r2SCAN+rVV10 run on C8H13NO6 in #4 finished: Bader partial charge averaged over C sites = 0.40 e, Bader partial charge averaged over H sites = 0.15 e, Bader partial charge averaged over O sites = -0.93 e, Bader partial charge averaged over N sites = 0.45 e